Computed values

SCAN predicts that trigonal CaO2Sr [P-3m1, #164] (ordered P-3m1 structure with 38% unlike-atom pairs) (remark: doubtful: it includes the strain energy of another functional's geometry) has a relative energy vs. the P-3m1 ordering with 25% heteroatomic pairs of -0.452 meV per atom. HSE06+D3(BJ) gives trigonal NbSSe [P-3m1, #164] (ordered P-3m1 structure with 12% unlike-atom pairs) (remark: doubtful: it includes the strain energy of another functional's geometry) a relative energy vs. the P-3m1 ordering with 25% heteroatomic pairs of -4.280 meV per atom. r2SCAN gives trigonal Ag2RbSe2Tl [P-3m1, #164] (ordered P-3m1 structure with 62% unlike-atom pairs) a relative energy vs. the P-3m1 ordering with 25% heteroatomic pairs of 9.490 meV per atom. r2SCAN gives orthorhombic Ag2RbTe2Tl [Pmma, #51] (ordered P2/m structure with 50% unlike-atom pairs) (remark: doubtful: a label or description may not fit the structure that was computed) a relative energy vs. the P-3m1 ordering with 25% heteroatomic pairs of 12.57 meV per atom. r2SCAN gives trigonal AuGa2PdZr2 [P3m1, #156] (ordered P3m1 structure with 25% unlike-atom pairs) (remark: doubtful: it includes the strain energy of another functional's geometry) a relative energy vs. the P-3m1 ordering with 25% heteroatomic pairs of -1.816 meV per atom.